DFT results

We ran optB88-vdW//rev-vdW-DF2 on C–N bond cleavage in chemisorbed CN, leaving C and N adatoms on Ru(10-11) (remark: the same calculation in rev-vdW-DF2 missed its lab check) and found that its energy barrier for the surface reaction from the adsorbed initial state is 1.30 eV.
We ran r2SCAN+rVV10 on the etch step H(g) → H (on the site's neighbour Si), with the surface's Ge-Si parted (the first reaction of H• near the Si-Si back bond of (*GeF)(*Si)2SiF) on dimerized Si₀.₅Ge₀.₅(100)-(2×1) with all dimer atoms singly capped by fluorine (at a site with one Si that starts bonded to Si at 2.35, Ge at 2.40, Ge at 2.40 and Ge at 2.40 Å, 1.22 nm² cell) (remark: not checked against measurements; one random arrangement of the alloy) and found that its E(product) − E(separated reactants) is -1.25 eV.
When a Cl atom (in a molecule with no bond to the surface; bonded to Si; one of 6 alike) of intact adsorbed Si2Cl6 on amorphous SiO₂ with a surface OH density of 4.1 nm⁻² (adsorbed at a surface density of 0.69 × 10¹⁴ per cm²) is calculated with HSE06 ΔSCF on r2SCAN+rVV10 geometries (remark: not checked against measurements; one small patch, and a learned potential made the glass; the surface is metastable, as it has a lower form), the Cl 2p3/2 core-level shift with respect to Si-bound Cl in gaseous Si₂Cl₆ is -0.61 eV.
We ran HSE06 on r2SCAN geometries on an O atom (bonded to 2 In and 2 Zn; 2.96 Å from the defect) at interstitial H (charge -1; as a hydroxyl; nearest metals Zn at 2.2 Å, Zn at 2.4 Å, In at 2.6 Å, In at 2.6 Å and In at 2.7 Å) in a-InZnO (In:Zn = 1:1) (remark: such values missed their lab check; a learned potential made the glass; metals trap two of the electrons, and in HSE06 such forms are almost never as stable as charge +1; includes a lasting rearrangement of the glass) and found that its ¹⁷O QCC (C_Q) is 2.47 MHz.
We ran r²SCAN on interstitial N₂ in a-InGaZnO₄ (averaged over sites bordering voids, Fermi level at the bottom of the conduction band, N₂ gas as reference) (remark: a learned potential made the glass; not checked against measurements; without dispersion) and found that its E_form, charge state 0 is 0.85 eV.
We ran r2SCAN + Landauer transport on the Σ3 (77-5)/(-1 -1 11)[1-10] asymmetric tilt grain boundary in fcc Au (remark: this method missed its lab check) and found that its areal resistance is 0.212 fΩ m², its electron reflection coefficient R (mean), (77-5) side incidence is 14.6 %, its electron reflection coefficient R (mean), (-1 -1 11) side incidence is 16.4 % and its ballistic Landauer conductance per unit area is 0.7297 ×10¹⁵ S/m².
When gaseous Si(iBu)F2 (name: difluoro(isobutyl)silicon) is calculated with CCSD(T)//ωB97X-D3(BJ), the adiabatic electron affinity (AEA) is 1.72 eV.
When the reaction O-H* + MoO2Cl2 → O-MoO2Cl* + HCl at a full inhibitor layer of chlorotrimethylsilane (bound by SiMe3Cl + H* → SiC3H9* + HCl; 2.7 per nm²) on OH-terminated amorphous Al₂O₃ (7.2 OH nm⁻²) (lateral cell area: 1.11 nm²) is calculated with r2SCAN+rVV10 (remark: one patch of a glass that a learned potential made; the slab has a lower form), the length of the reacting H–Cl bond in the transition-state structure is 1.44 angstrom, the length of the reacting Mo–O bond in the transition-state structure is 1.93 angstrom, the length of the reacting O–H bond in the transition-state structure is 1.36 angstrom and the length of the reacting Mo–Cl bond in the transition-state structure is 2.84 angstrom.
When a substitutional Cu impurity (Cu_C) in C (carbon) (Fd-3m, No. 227) (defect density 1e20 cm-3, -1 charge state, 2 unpaired spins, electron-phonon scattering not included) is calculated with PBEsol (partly with r2SCAN force constants) + T-matrix and Boltzmann transport (remark: the same calculation in r2SCAN missed its lab check on dopants that give free carriers; leaves out scattering by the defect's spin or reorientation; rough, as its spin state depends on the k-points), the phonon thermal conductivity at room temperature with mean free paths limited to 20 nm by boundary scattering is 60.6 W/mK, the phonon thermal conductivity at room temperature with mean free paths limited to 100 nm by boundary scattering is 147 W/mK and the phonon thermal conductivity at room temperature with mean free paths limited to 1000 nm by boundary scattering is 243 W/mK.
When (tert-butyl)(dimethylamino)dimethylsilane adsorbed on non-crystalline Si₃N₄ with 4.3 surface NH₂ and 4.3 surface NH per square nanometer (A = 1.16 nm², P = 10 Pa) is calculated with transition-state theory on ωB97M-V//r2SCAN+rVV10 (remark: not checked against measurements; one patch of a glass that a learned potential made; the slab has a lower form), the log10 θ_mol,eq (fractional, non-reactive) at 250 °C is -7.5.
When AlN:Gd (33.3 cat%), layered hexagonal structure with the layers fixed flat (lattice-matched in plane to wurtzite (0001), biaxially strained by +2%, one SQS supercell (Al₃₂Gd₁₆N₄₈)) is calculated with LDA (remark: not checked against measurements), the ΔE relative to the wurtzite film is 253.2 meV per formula unit.
When CH₂C(O)CHC(C)O* → CH₂C(O)CC(C)O* + H* on Mo(321) is calculated with harmonic transition-state theory on optB88-vdW//rev-vdW-DF2 (remark: the same calculation in rev-vdW-DF2 missed its lab check on barriers), the log10 k_fwd (s⁻¹) at 200 °C is 1.3, the log10 k_fwd (s⁻¹) at 300 °C is 3.4, the log10 k_fwd (s⁻¹) at 400 °C is 4.9 and the log10 kb (s⁻¹ per site, unit coverages) at 300 °C is 3.2.
We ran r2SCAN on HSE06 geometries on a Ta interstitial (Taᵢ) in elemental silicon-I (charge +2, spin 3/2, about Td symmetry, nucleus: Si with 4 Si at 2.35 to 2.36 Å, 5.96 Å from the atom with the most spin, mean of 12 alike) (remark: sensitive to the k-mesh; the isotropic part lacks core polarization) and found that its isotropic ²⁹Si hyperfine parameter A_iso is -2.59 MHz and its ²⁹Si anisotropic hyperfine parameter b (with A∥ = a + 2b) is -0.41 MHz.
We ran r2SCAN+rVV10 on fluorinated wurtzite ZnO(0001), with 5.6 bridging F per nm² (remark: the slab has an unscreened polarization field; a thin slab's edges, which may be those of its other face) and found that its VBM vs. vacuum is -6.82 eV and its CBM vs. vacuum is -5.19 eV.
We ran one-shot HSE06 on r2SCAN+rVV10 orbitals and geometries on a free-standing rutile (P42/mnm) TiO₂(101) slab with 6 cation layers (2×1 cell, with 2 × (O replaced by 2 F) on each face per 50 Å² cell) (remark: not checked against measurements; these methods wrongly put other TiO2 phases below rutile) and found that its energy relative to the bulk rutile (P42/mnm) phase and free HF and H2O at 0 K is -26.0 meV per cation.
We ran RPBE//rev-vdW-DF2 on the splitting of SiI₂CH₃* into CH₃* and SiI₂* on the TaSi₂(10-12) surface with silicon as the outermost layer (remark: not checked against measurements) and found that its surface reaction energy ΔE, each adsorbate in its own cell is 0.19 eV.